alpha-Bi₂Te₃, Bi self-interstitial | DD-RSH-CAM | (3+/+) CTL above the VBM 0.65 eV | (3+/+) CTL below the CBM 0.07 eV
LaYTe3 (Cmcm), Y vacancy | r²SCAN+rVV10 with HSE06 band edges | (0/-) CTL above the VBM 0.02 eV | (0/-) CTL below the CBM 0.55 eV | (-/2-) CTL above the VBM 0.07 eV | (-/2-) CTL below the CBM 0.50 eV | (2-/3-) CTL above the VBM 0.15 eV | (2-/3-) CTL below the CBM 0.42 eV
AlO₄Ta (C2/m), substitutional Ti on the Ta site | r²SCAN with HSE06 band edges | (0/-) CTL above the VBM 1.31 eV | (0/-) CTL below the CBM 4.44 eV
BaIn₂O₄ (P2₁/c), substitutional F on the O site, Wyckoff position 4e at (0.09, 0.69, 0.45) | r²SCAN with HSE06 band edges | (+/0) CTL above the VBM 2.70 eV | (+/0) CTL below the CBM 0.01 eV